DFT results

- clean RuAl(110), Cl atom (bonded to P, and to Ru of the surface) of intact adsorbed PCl3, coverage = 1.00/nm2: r2SCAN+rVV10 (remark: at best metastable, as a reacted form is lower) Cl–P bond length 2.25 Å, bond length between adsorbate Cl and surface Ru 2.46 Å, vertical position with respect to the top non-H surface atom prior to adsorption 2.5 Å